First-principles data

- calcium tungsten oxide (Ca3WO6) (R3): r²SCAN, of the electrons alone, at long wavelengths index of refraction (n) 1.970, birefringence Δn 0.023